Computed values

With r2SCAN, we obtain for CaRhMnSi₂ (space group I4̄m2) a formation energy of -0.75 eV atom⁻¹.
Calculations on TaAgPtPd (space group I4̄m2) with r²SCAN+SOC yield a cell volume per atom of 15.8 Å³/atom.
With r2SCAN, we obtain for baddeleyite-type TaNO a lowest optical phonon frequency at Γ (imaginary shown as negative) of 129.7 cm-1, an ε∞ (isotropic average) of 7.896 and an orientationally averaged refractive index in the long-wavelength limit of 2.810.
With PBEsol, we obtain for Cs₂NaAlBr₆ (space group Fm3̄m) a Voigt–Reuss–Hill shear modulus of 10.87 GPa, a VRH-averaged elastic modulus E of 27.44 GPa, a c11 of 36.93 GPa, a c12 of 10.42 GPa, a c44 of 9.51 GPa and a Γ-point frequency of the computational cell's topmost phonon branch of 286.6 cm-1.
Calculations on RbLiCdO₂ (space group C2/m) (ε_biax = +3% in the (001) plane) with r2SCAN yield a distance from Li to its farthest first-shell neighbor of 2.073 Å and a strain perpendicular to the (001) plane of -2.411 %.
Calculations on MgZr3C (space group Pm-3m) with HSE06 yield a D(E) averaged from about 0.2 eV below to about 0.2 eV above EF of 0.387 states/eV per atom.
Calculations on HgGeSb₂ (space group R3̄m) with WC yield a D(E) averaged from about 0.2 eV below to about 0.2 eV above EF of 0.521 states/eV per atom and an avg. Fermi velocity vF of 9.743 10⁵ m/s.
With HSE06, we obtain for Sr₂MgAu (space group Amm2) a calculated band gap Eg of 0.00 eV.
With PBEsol, we obtain for PbGe₈Si₃ (space group P3m1) ([11̄00]–[112̄0] shear strain: +1.5%) (remark: without LO-TO splitting) a highest-frequency Γ mode without LO–TO splitting of 378 cm-1.
Calculations on Fr₄AgBr₃ (space group Cmmm) with PET-MAD-S 1.6 (machine-learned potential) (remark: doubtful: it relaxed to a cell whose proportions differ from the given one's by over 8%) yield a formation energy of -1.42 eV atom⁻¹.
With HSE06, we obtain for chalcopyrite ZnSiAs₂ (space group I4̄2d) a calculated band gap Eg of 1.80 eV. When it is measured, the band gap is 1.7 eV (chalcopyrite, 300 K, direct).
Calculations on KAgTiF₆ (space group P312) with BEEF-vdW yield a calculated minimum direct band gap of 2.769 eV.